When TaLuSe₄ [P2/c] (-1% [010] uniaxial strain) is calculated with GGA-PBEsol, the E_strain is 0.530 meV/atom and the σ (uniaxial, tension positive) is -0.724 GPa.
We ran GGA-PBEsol on GaN (gallium nitride) [R3m] (under biaxial strain of -1.6% in the (0001) plane) and found that its E_strain is 8.166 meV/atom and its ⟨σ_∥⟩ (tension positive) is -7.367 GPa.
We ran GGA-PBEsol on α′-InAg₃ (applied [001]–[110] shear of +2.25%) (remark: doubtful) and found that its E_strain is 0.207 meV/atom.
When BaSr2CaTe4 [P2/m] (+0.5% biaxial strain in the (100) plane) is calculated with PET-OMAD-S+D3(BJ) (machine-learned potential), the E_strain is 0.300 meV/atom and the ⟨σ_∥⟩ (tension positive) is 0.271 GPa.
We ran r²SCAN on tetragonal lead titanate (+2% [100] uniaxial strain) and found that its E_strain is 2.041 meV/atom and its σ (uniaxial, tension positive) is 2.494 GPa.
We ran MACE-MPA-0 (machine-learned potential) on ordered Si₀.₅Ge₀.₅ [P-6m2] (+1% (0001) biaxial strain, out-of-plane dimension fixed) and found that its E_strain is 2.650 meV/atom and its ⟨σ_∥⟩ (tension positive) is 1.892 GPa.
When β-PbO2 [P42/mnm] (+0.5% biaxial strain in the (110) plane) is calculated with r²SCAN+SOC, the E_strain is 0.839 meV/atom and the ⟨σ_∥⟩ (tension positive) is 1.887 GPa.
We ran PET-OMat-S (machine-learned potential) on GaIn₂P₃ [P3m1] (-2.25% (0001) biaxial strain, out-of-plane dimension fixed) and found that its E_strain is 12.45 meV/atom and its ⟨σ_∥⟩ (tension positive) is -3.785 GPa.
We ran PET-OMat-S (machine-learned potential) on SnPb₂CaTe₄ [P2/m] (+2.4% [001] uniaxial strain) and found that its E_strain is 2.336 meV/atom and its σ (uniaxial, tension positive) is 0.931 GPa.
When ordered Ba₀.₂Ca₀.₈Te [C2/m] (under biaxial strain of -4.5% in the (001) plane) is calculated with GGA-PBEsol, the E_strain is 34.89 meV/atom and the ⟨σ_∥⟩ (tension positive) is -3.946 GPa.
When Y₂CBr₂ [R-3m] (applied [11-20]–[0001] shear of +1.2%) is calculated with PET-MAD-S 1.6+D3(BJ) (machine-learned potential), the E_strain is 0.091 meV/atom and the shear stress τ is 0.109 GPa.
We ran GGA-PBEsol on Zn4InGaO7 [P63/mmc] (+3% uniaxial strain along [1-100]) and found that its E_strain is 4.636 meV/atom and its σ (uniaxial, tension positive) is 4.301 GPa.
When ordered PbSe₀.₅Te₀.₅ [R-3m] (under biaxial strain of -1.5% in the (0001) plane) is calculated with CHGNet 0.3.0 (machine-learned potential), the E_strain is 0.780 meV/atom and the ⟨σ_∥⟩ (tension positive) is -0.262 GPa.
We ran GGA-PBEsol on delafossite CuAlO2 [R-3m] (+0.5% biaxial strain in the (10-10) plane) and found that its E_strain is 0.542 meV/atom and its ⟨σ_∥⟩ (tension positive) is 2.386 GPa.
We ran rVV10 on HfSSe [P3m1] (under biaxial strain of -0.8% in the (0001) plane) and found that its E_strain is 1.433 meV/atom and its ⟨σ_∥⟩ (tension positive) is -1.200 GPa.
We ran DFT-LDA on SnBi4S7 [P-3m1] (-1.2% uniaxial strain along [11-20]) and found that its E_strain is 0.868 meV/atom and its σ (uniaxial, tension positive) is -0.950 GPa.
When ZnO (zinc oxide) (+2.4% (10-10) biaxial strain, out-of-plane dimension fixed) is calculated with rigid-ion Morse (force field), the E_strain is 12.47 meV/atom and the ⟨σ_∥⟩ (tension positive) is 6.779 GPa.
We ran r²SCAN+rVV10 on Mg₅CaAs₄ [P-3m1] (under biaxial strain of -3% in the (10-10) plane) and found that its E_strain is 14.09 meV/atom and its ⟨σ_∥⟩ (tension positive) is -3.551 GPa.
When rock-salt magnesium selenide [Fm-3m] (under biaxial strain of -2% in the (001) plane) is calculated with PET-OMAD-S (machine-learned potential), the E_strain is 7.701 meV/atom and the ⟨σ_∥⟩ (tension positive) is -3.217 GPa.
When WF₃ (tungsten trifluoride) [C2/m] (+2.4% (001) biaxial strain, out-of-plane dimension fixed) is calculated with rVV10, the E_strain is 13.11 meV/atom and the ⟨σ_∥⟩ (tension positive) is 6.738 GPa.
When D03 AlCu₃ (+2% strain along [001], no Poisson relaxation) is calculated with EAM (force field), the E_strain is 1.904 meV/atom and the σ (uniaxial, tension positive) is 2.219 GPa.
When ordered Ba₀.₇₅Sr₀.₂₅HfO₃ [Amm2] (+3.6% (001) biaxial strain, out-of-plane dimension fixed) is calculated with GGA-PBEsol, the E_strain is 38.73 meV/atom and the ⟨σ_∥⟩ (tension positive) is 11.30 GPa.
We ran rigid-ion Morse (force field) on Mg3ZnO4 [R-3m] (-0.8% uniaxial strain along [1-100]) and found that its E_strain is 0.503 meV/atom and its σ (uniaxial, tension positive) is -2.142 GPa.
When Mg2Cd2SSe3 [P3m1] (+1% biaxial strain in the (11-20) plane) is calculated with GGA-PBEsol, the E_strain is 1.142 meV/atom and the ⟨σ_∥⟩ (tension positive) is 0.706 GPa.
When β-cristobalite silica [I-42d] (+4.5% (110) biaxial strain, out-of-plane dimension fixed) is calculated with r²SCAN, the E_strain is 16.76 meV/atom and the ⟨σ_∥⟩ (tension positive) is 3.808 GPa.
When ordered KCuSe₀.₂₅S₀.₇₅ [Imm2] (under biaxial strain of -2.4% in the (010) plane) is calculated with r²SCAN, the E_strain is 12.81 meV/atom and the ⟨σ_∥⟩ (tension positive) is -4.058 GPa.
We ran GGA-PBEsol on bct indium (-1% [001] uniaxial strain) (remark: doubtful: the k-mesh, or the interpolation on it, may be too coarse) and found that its E_strain is 0.486 meV/atom and its σ (uniaxial, tension positive) is -0.508 GPa.
We ran GGA-PBEsol on InB3N4 [Cm] (-1% biaxial strain in the (001) plane) and found that its E_strain is 3.025 meV/atom and its ⟨σ_∥⟩ (tension positive) is -5.385 GPa.
When AlGaCaSe₂S₂ [P2₁] (under biaxial strain of -0.8% in the (010) plane) is calculated with r²SCAN+D3(BJ)-ATM, the E_strain is 1.149 meV/atom and the ⟨σ_∥⟩ (tension positive) is -0.965 GPa.
When SiC (silicon carbide) [P4₂/mnm] (under biaxial strain of +1.6% in the (001) plane) is calculated with GFN1-xTB (tight binding), the E_strain is 7.088 meV/atom and the ⟨σ_∥⟩ (tension positive) is 5.899 GPa.
When Ga₂At₃ [I4₁/amd] (+1.5% (110) biaxial strain, out-of-plane dimension fixed) is calculated with HSE, the E_strain is 1.944 meV/atom and the ⟨σ_∥⟩ (tension positive) is 0.525 GPa.
We ran r²SCAN on ScMgNO [P4/mmm] (+2.4% [001] uniaxial strain) and found that its E_strain is 5.250 meV/atom and its σ (uniaxial, tension positive) is 6.566 GPa.